{"formula": "Ti2NiAl", "sg": "I4/mmm", "xc": "DFT-r2SCAN", "ρλ along the worst axis [×10⁻¹⁶ Ω m²]": 29.6}
{"formula": "Cr2V4O13", "sg": "P21/c", "xc": "r2SCAN+U", "average QTAIM atomic volume of Cr [Å^3]": 7.6, "average QTAIM atomic volume of V [Å^3]": 7.7, "average QTAIM atomic volume of O [Å^3]": 16.1}